Calculated properties

Task: estimate the r2SCAN+rVV10 result for a gain peak (mostly the O-C stretch of CH3 bonded to O) in the infrared difference spectrum (after less before, reacting groups only, field normal to the surface, 20 cm-1 line width) of the step Si-H* + Hf(MeCp)2Me(OMe) → Si-Hf(MeCp)2(OMe)* + CH4 on (2×1)-reconstructed Si(100) surface with each dimer atom capped by a single H (1.2 nm² surface cell) (remark: not checked against measurements; the product may have lower forms).
Answer: infrared intensity per cell of a single line as high as the gain peak 8.2 km/mol